rev-vdW-DF2 gives Mo(NH2)(HF)F3 on Mo/N-terminated β-Mo2N(001) a N–H bond distance in the adsorbate of 1.03 angstrom.